First-principles data

When a single magnesium atom on the (10-10) face of ruthenium is calculated with DFT (PBEsol), the nearest Ru neighbor distance at the minimum-energy binding site is 2.72 Å, the adsorption height at the most stable site, measured from the clean surface's topmost atom is 1.68 Å, the q_Bader at the most stable adsorption site is 1.24 e and the adatom local spin magnetic moment, magnitude, by Hirshfeld analysis at the energetically most favourable site is 0.00 Bohr magnetons.